First-principles data

Experimentally, Mg3P2 (Ia-3) has a band gap of 1.6 eV (approximate value). With BEEF-vdW, we obtain for trigonal magnesium phosphide (Mg3P2) [No. 164] a computed smallest direct gap of 1.942 eV.
Calculations on monoclinic KAgO2 [No. 15] (+0.5% biaxial strain parallel to (001)) with DD-r2SCANH yield a computed smallest direct gap of 4.311 eV.
With HSE06, we obtain for tetragonal Ag2UO4 [No. 139] a computed smallest direct gap of 2.952 eV, a hole mass (harmonic mean over directions) of 1.175 m_e, a shear modulus (Hill average) of 26.91 GPa, a Young's modulus (Hill average) of 73.83 GPa, an elastic constant C11 of 161.2 GPa and an elastic constant C12 of 69.66 GPa.
Calculations on Ba2HfPdO6 [Fm-3m] with WC yield a computed smallest direct gap of 1.163 eV.
Calculations on orthorhombic ScIn2AlN4 [No. 38] (under 5 GPa) with r2SCANh yield a computed smallest direct gap of 2.457 eV.
With DSH, we obtain for tetragonal B3N2As [No. 119] (uniaxial strain ε = -1.2% along [001]) a computed smallest direct gap of 2.000 eV.
Calculations on orthorhombic Al4HfTiO10 [No. 38] with r2SCAN+D3(BJ)-ATM yield a computed smallest direct gap of 3.759 eV.
Calculations on monoclinic Li2PbGeS3Se [No. 8] with HSE06 yield a computed smallest direct gap of 3.018 eV.
Calculations on monoclinic CsRb5Au2Br4 [No. 12] (-1% biaxial strain parallel to (001)) with GW (G₀W₀@r2SCAN) yield a computed smallest direct gap of 5.516 eV.
With BEEF-vdW, we obtain for AuAsS2 [Pm] a computed smallest direct gap of 0.468 eV.
With r2SCAN, we obtain for tetragonal BaCd3S4 [No. 123] (under 2 GPa) a computed smallest direct gap of 0.753 eV.
With PBEsol0, we obtain for cubic HfAuGa [No. 216] (+3% biaxial strain parallel to (001)) a computed smallest direct gap of 1.681 eV.